First-principles data

Q: What does RPBE//r2SCAN+rVV10 give for monolayer MoS2, after replacing 5.7 S per nm² by 2 O each (1.40 nm² cell) (remark: a rebuilt layer, which a real surface needn't reach)?
A: The vacuum-level shift ΔE_vac from the unmodified surface, with the slab-interior potential as reference is 1.68 eV.

Q: What does one-shot HSE06 on r2SCAN+rVV10 orbitals and geometries give for an isolated slab with 8 metal-atom layers built from bulk ferroelectric Pca21 ZrO2 in the (011) orientation (polar axis along c, 1 NH3 adsorbed on each surface per 38 Å² cell) (remark: not checked against measurements; it may have no barrier to the lower form; sensitive to the arrangement of H; only metastable; the k-mesh can miss a band edge)?
A: The electron affinity (EA) based on the bulk conduction band edge, on the face with positive polarisation charge is 0.72 eV and the electron affinity from the bulk CBM at the negative polar surface is 2.66 eV.

Task: estimate the PBEsol + Boltzmann transport with a constant mean free path result for orthorhombic yttrium copper silicide (Y3Cu4Si4) (Immm, no. 71) (r2SCAN-relaxed structure, a < b < c) (remark: the same calculation in r2SCAN missed its lab check; so anisotropic that a polycrystal's value can lie far from the mean).
Answer: weak-field ordinary Hall coefficient at 295 K with the magnetic field along the a axis 7.20 ×10⁻¹⁰ m³/C, normal Hall coefficient at 295 K (low field along b, negative for n-type conduction) 4.35 ×10⁻¹⁰ m³/C, RH (ordinary, B → 0, B ∥ c, T = 295 K, negative if electron-like) 12.0 ×10⁻¹⁰ m³/C and ordinary RH at 295 K (low-field limit, directional average, negative if electron-like) 7.84 ×10⁻¹⁰ m³/C

Task: estimate the HSE06 ΔSCF on r2SCAN+rVV10 geometries result for a surface Al atom (bonded to 3 O, and to O of the adsorbate; 0.4 Å above the adsorbate-free surface's top heavy atom) beside reacted AlMe2(OiPr) (split into C4H10AlO (on Al and O) and CH3 (on Al)) on pristine α-Al2O3(0001) (adsorbed at an areal density of 0.73/nm²) (remark: its lab check passed, but had no case like this; other products may be lower).
Answer: Al 2p3/2 binding energy shift relative to the substrate peak 0.30 eV

Task: estimate the LC-ωPBE-D3(BJ)/SMD//B3LYP-D4 result for the aqueous cleavage of the Si-O bond of Si(CH3)2(OH)-OSi(OH)3 (a cluster model of a low-k organosilicate) by water (helped by H3PO4) (3 further explicit waters, etchant at 1 mol/L, an alternative to the lowest path found, direct path with no adduct) (remark: this method missed its lab check).
Answer: free energy of activation ΔG_act (25 °C, max. rise from reactants or any prior minimum) 109.0 kJ/mol

Q: What does HISS give for near-interface N vacancy in Si4O5N2/Si(001) (1.7 Å from interface 1 on the amorphous Si4O5N2 side, bonded to 3 Si atoms, EF at the valence-band top of Si, relative to molecular N2) (remark: one site in one model; not checked against measurements)?
A: The formation energy of the +1 charge state is 3.81 eV.

Task: estimate the RPBE result for Nb at the coincidence-site interface formed by Mo(110) and wurtzite-type AlN(000-1) with N termination (interfacial solute density of one atom per 0.84 nm², 6:5 surface cells in coincidence at 19.5°, AlN side strained by 1.4% and -0.6%) (remark: not checked against measurements; an idealized interface, with no sites tried inside the AlN).
Answer: impurity segregation energy from substitutional solution in bulk molybdenum, energetically most favourable site (negative if bound) -0.37 eV

Q: What does DFT (LDA) give for Gd-substituted Pbca ZrO2 (antipolar orthorhombic), Gd/(all cations) = 6.25%, compensating O vacancy site fraction = 1.56% (on a (111) polar-phase template at 0% epitaxial strain, in its own energetically favored orientation, one Zr30Gd2O63 quasirandom configuration) (remark: not checked against measurements)?
A: The smallest of the three pseudocubic lattice parameters is 5.015 Å, the pseudocubic lattice parameter bpc, with apc ≤ bpc ≤ cpc is 5.066 Å and the longest pseudocubic lattice parameter is 5.218 Å.

Task: estimate the HSE06 on r2SCAN geometries result for an O atom (bonded to 3 Ga; 3.55 Å from the defect) at an O vacancy holding one H (charge +1; as H on metal; the missing O was bonded to 3 Ga; nearest metals Ga at 1.8 Å, Ga at 2.2 Å, Ga at 2.4 Å, Ga at 3.3 Å and Ga at 3.5 Å) in amorphous Ga-Zn-O with Ga:Zn = 5:1 (remark: such values missed their lab check; a learned potential made the glass).
Answer: ¹⁷O QCC (C_Q) 5.50 MHz

Task: estimate the rev-vdW-DF2 result for the reaction NH3* + F* → NH2* + HF* on Ru/Si-terminated CsCl-type RuSi(110) (remark: not checked against measurements).
Answer: reaction energy with each species adsorbed separately 1.32 eV

Q: What does DFT (r2SCAN) give for an O atom (bonded to 3 In and 1 Ga; to 2 In and 1 Ga without the defect; 2.65 Å from the defect) at an O vacancy (charge 0; the missing O was bonded to 2 In and 2 Ga; nearest metals Ga at 1.7 Å, In at 1.8 Å, In at 2.4 Å, Ga at 2.5 Å and In at 3.3 Å) in InGaZnO4 (amorphous, low density, 5.53 g/cm³) (remark: not checked against measurements; a learned potential made the glass; with the core hole its sign may differ)?
A: The initial-state O 1s core-level binding energy shift relative to the O average in the defect-free film is 0.00 eV and the O 1s BE shift (initial state only, same atom, defective minus pristine) is 0.11 eV.

Q: What does ωB97M-V//ωB97X-D3(BJ) give for the ligand-exchange pathway from Al(CH3)2Cl + BH3 to AlH(CH3)2 + BH2Cl in the gas phase (remark: not checked against measurements)?
A: The reaction enthalpy ΔHr (298 K) is 73.6 kJ/mol, the reaction Gibbs energy ΔrG at 100 °C and 1 bar is 68.3 kJ/mol, the reaction Gibbs energy ΔrG at 200 °C and 1 bar is 66.9 kJ/mol, the reaction Gibbs energy ΔrG at 300 °C and 1 bar is 65.6 kJ/mol and the reaction Gibbs energy ΔrG at 400 °C and 1 bar is 64.2 kJ/mol.